Calculated properties

A Br substitutional on Sb in GaAlSb2 [No. 115] (an ordered alloy) was studied in HSE06 (remark: spin-orbit coupling matters here, and is left out; a charge may not be stable), where its (2+/1+) CTL above the VBM equals 0.83 eV, its (2+/1+) CTL below the CBM equals 0.26 eV, its (1+/0) CTL above the VBM equals 0.83 eV and its (1+/0) CTL below the CBM equals 0.26 eV.